Computed values

Formula & Case & Functional & Remark & Result \\
\hline
InP (F-43m) with C on 1.56% of the In sites (3.1×10²⁰ cm⁻³) & periodic array of neutral dopants, at the undoped r2SCAN+rVV10 lattice, site symmetry 3m & r2SCAN meta-GGA & not checked against measurements; another form is close in energy, and other methods may prefer it & mean nearest-neighbor distance of C 2.174 Å; shortest nearest-neighbor distance of C 1.865 Å; longest nearest-neighbor distance of C 3.099 Å; displacement of C from the lattice site 0.71 Å; magnetic moment per dopant 1 μB; mean nearest-neighbor distance of the replaced atom in the undoped host 2.549 Å \\
GaP (F-43m) with 6.25% of the Ga atoms replaced by C (1.5×10²¹ cm⁻³) & periodic array of neutral dopants, at the undoped r2SCAN lattice, site symmetry -43m & r2SCAN meta-GGA & not checked against measurements & mean nearest-neighbor distance of C 2.035 Å; displacement of C from the lattice site 0.00 Å; mean nearest-neighbor distance of the replaced atom in the undoped host 2.361 Å \\